Compound, Space group, Theory, Result
orthorhombic Au3Sn2Sr3, Cmcm, r2SCAN meta-GGA, zz component of the Sn electric-field-gradient tensor in its principal axis system 7.21 ×10²¹ V/m²; Sn-site field-gradient asymmetry parameter 0.73
Y6Ag5Bi, Immm, r2SCAN meta-GGA, zz component of the Bi electric-field-gradient tensor in its principal axis system -7.84 ×10²¹ V/m²; Bi-site field-gradient asymmetry parameter 0.25; size of the Bi NMR quadrupolar coupling CQ 80.0 MHz; highest Bi NQR frequency 13.3 MHz
monoclinic Na2S6Sc2Te, C2/m, r2SCAN meta-GGA, zz component of the Na electric-field-gradient tensor in its principal axis system -0.33 ×10²¹ V/m²; Na-site field-gradient asymmetry parameter 0.57; size of the Na NMR quadrupolar coupling CQ 0.821 MHz; highest Na NQR frequency 0.432 MHz; zz component of the Sc electric-field-gradient tensor in its principal axis system 0.58 ×10²¹ V/m²; Sc-site field-gradient asymmetry parameter 0.48
K2Pb2US6, C2/m, r2SCAN+rVV10, zz component of the U electric-field-gradient tensor in its principal axis system 8.64 ×10²¹ V/m²; U-site field-gradient asymmetry parameter 0.27
tetragonal As2CoLa, P4/nmm, r2SCAN meta-GGA, zz component of the La electric-field-gradient tensor in its principal axis system -6.70 ×10²¹ V/m²; La-site field-gradient asymmetry parameter 0.10; size of the La NMR quadrupolar coupling CQ 33.4 MHz; highest La NQR frequency 7.14 MHz; zz component of the Co electric-field-gradient tensor in its principal axis system 2.75 ×10²¹ V/m²; Co-site field-gradient asymmetry parameter 0.40
orthorhombic BaCeLiTe3, Cmcm, r2SCAN+rVV10, zz component of the Li electric-field-gradient tensor in its principal axis system -0.034 ×10²¹ V/m²; Li-site field-gradient asymmetry parameter 0.30; size of the Li NMR quadrupolar coupling CQ 0.033 MHz; highest Li NQR frequency 0.017 MHz; zz component of the Ba electric-field-gradient tensor in its principal axis system -3.50 ×10²¹ V/m²; Ba-site field-gradient asymmetry parameter 0.39
orthorhombic Fe11LaW, Imm2, r2SCAN meta-GGA, zz component of the La electric-field-gradient tensor in its principal axis system 9.28 ×10²¹ V/m²; La-site field-gradient asymmetry parameter 0.26; size of the La NMR quadrupolar coupling CQ 46.2 MHz; highest La NQR frequency 9.84 MHz; zz component of the W electric-field-gradient tensor in its principal axis system 16.1 ×10²¹ V/m²; W-site field-gradient asymmetry parameter 0.99
monoclinic Ba2CeNpS6, P2_1/c, r2SCAN+rVV10, zz component of the Ba electric-field-gradient tensor in its principal axis system -4.50 ×10²¹ V/m²; Ba-site field-gradient asymmetry parameter 0.22; size of the Ba NMR quadrupolar coupling CQ 25.7 MHz; highest Ba NQR frequency 12.9 MHz
triclinic AlAs2KO7, P-1, r2SCAN meta-GGA, zz component of the Al electric-field-gradient tensor in its principal axis system 0.78 ×10²¹ V/m²; Al-site field-gradient asymmetry parameter 0.21; size of the Al NMR quadrupolar coupling CQ 2.75 MHz; highest Al NQR frequency 0.818 MHz
rhombohedral Mg7Rh, R-3m, r2SCAN meta-GGA, zz component of the Rh electric-field-gradient tensor in its principal axis system 1.23 ×10²¹ V/m²; Rh-site field-gradient asymmetry parameter 0.00
monoclinic C5H7NO5S, P2_1/c, r2SCAN+rVV10, zz component of the N electric-field-gradient tensor in its principal axis system 2.59 ×10²¹ V/m²; N-site field-gradient asymmetry parameter 0.79; size of the N NMR quadrupolar coupling CQ 1.28 MHz; highest N NQR frequency 1.21 MHz; zz component of the S electric-field-gradient tensor in its principal axis system 4.80 ×10²¹ V/m²; S-site field-gradient asymmetry parameter 0.45
tetragonal GaMn3, I4/mmm, r2SCAN meta-GGA, zz component of the Ga electric-field-gradient tensor in its principal axis system -0.54 ×10²¹ V/m²; Ga-site field-gradient asymmetry parameter 0.00; size of the Ga NMR quadrupolar coupling CQ 2.21 MHz; highest Ga NQR frequency 1.11 MHz
ScNbSi2, P2/c, r2SCAN meta-GGA, zz component of the Sc electric-field-gradient tensor in its principal axis system 1.17 ×10²¹ V/m²; Sc-site field-gradient asymmetry parameter 0.62; size of the Sc NMR quadrupolar coupling CQ 6.21 MHz; highest Sc NQR frequency 1.28 MHz; zz component of the Nb electric-field-gradient tensor in its principal axis system -2.23 ×10²¹ V/m²; Nb-site field-gradient asymmetry parameter 0.31
monoclinic AlCu2S2Se, Cc, r2SCAN meta-GGA, zz component of the Al electric-field-gradient tensor in its principal axis system -1.19 ×10²¹ V/m²; Al-site field-gradient asymmetry parameter 0.82; size of the Al NMR quadrupolar coupling CQ 4.21 MHz; highest Al NQR frequency 1.15 MHz; zz component of the Se electric-field-gradient tensor in its principal axis system -7.38 ×10²¹ V/m²; Se-site field-gradient asymmetry parameter 0.69
tetragonal Pd12ScZr3, P4/mmm, r2SCAN meta-GGA, zz component of the Sc electric-field-gradient tensor in its principal axis system 0.16 ×10²¹ V/m²; Sc-site field-gradient asymmetry parameter 0.00; size of the Sc NMR quadrupolar coupling CQ 0.863 MHz; highest Sc NQR frequency 0.185 MHz
trigonal Cl9LiMn2Tl3, P-3m1, r2SCAN+U, zz component of the Li electric-field-gradient tensor in its principal axis system -0.01 ×10²¹ V/m²; zz component of the Mn electric-field-gradient tensor in its principal axis system 0.40 ×10²¹ V/m²; Mn-site field-gradient asymmetry parameter 0.00; size of the Mn NMR quadrupolar coupling CQ 3.16 MHz; highest Mn NQR frequency 0.947 MHz